DFT results

crystal & space group & functional & electron band mass [m_e] \\
\hline
AuVO3 & R-3 & SCAN & 2.02 \\